Calculated properties

According to BSE on r²SCAN, trifluoramine (NF₃) (P2₁3) has a N K-edge XLD of 0.00 Mb and a Bethe-Salpeter exciton binding energy Eb of the first N 1s absorption peak of 9.7 eV.